DFT results

Compound	Space group	Theory	Result
GdCrTeO6	P-31c	hybrid DFT (HSE06)	computed lowest direct bandgap 4.51 eV
NaPt2Se3	P-3m1	r²SCAN+rVV10	computed lowest direct bandgap 0.98 eV
CaSbO3	R3	hybrid DFT (HSE06)	computed lowest direct bandgap 3.45 eV; computed energy gap including spin-orbit interaction 3.08 eV
Ac3UO7	Cmcm	hybrid DFT (HSE06)	computed lowest direct bandgap 3.75 eV; calculated density 8.92 g/cm³; decomposition energy (negative if stable) -65 meV atom⁻¹
hexagonal elpasolite Cs2NaCrF6	-	hybrid DFT (HSE06)	computed lowest direct bandgap 5.93 eV; computed energy gap including spin-orbit interaction 5.91 eV
BaMgO2	Pnma	hybrid DFT (HSE06)	computed lowest direct bandgap 4.43 eV; computed energy gap including spin-orbit interaction 4.42 eV
ZnInAsTe	R3m	hybrid DFT (HSE06)	computed lowest direct bandgap 0.94 eV
Pb2MgO5	Cmcm	DFT (r2SCAN)	computed lowest direct bandgap 1.01 eV
AgZn2BO4	I-4	hybrid DFT (HSE06)	computed lowest direct bandgap 2.27 eV
In5As3Se3	Pmm2	hybrid DFT (HSE06)	computed lowest direct bandgap 0.87 eV
PdSnS	P213	hybrid DFT (HSE06)	computed lowest direct bandgap 0.69 eV; computed energy gap including spin-orbit interaction 0.31 eV
Si2Te	Cmcm	hybrid DFT (HSE06)	computed lowest direct bandgap 0.13 eV; computed energy gap including spin-orbit interaction 0.12 eV